1. AuKBr6 in P-1, neutral vacant Br site (3-fold site), 32-atom supercell: LDA total magnetic moment per cell 1 Bohr magnetons, highest spin moment of any atom 0.285 Bohr magnetons
2. GdFe2 in Fd-3m: LDA+U+SOC density of electronic states g(E) within roughly 0.4 eV on either side of the Fermi level 1.240 states/eV per atom, highest spin moment of any atom 6.766 Bohr magnetons, largest orbital moment magnitude on any atom 0.038 Bohr magnetons